Computed values

monoclinic ZrO2 in P21/c, Cd on Zr's site, charge -1, spin 1/2, about C1 symmetry, nucleus: Zr with 7 O at 2.10 to 2.17 Å, 2.1 Å from the atom with the most spin by r2SCAN on HSE06 geometries (remark: this charge is never the stable one) => quadrupolar coupling constant of ⁹¹Zr -36.5 MHz, net spin within the atom's Voronoi cell -0.017 electrons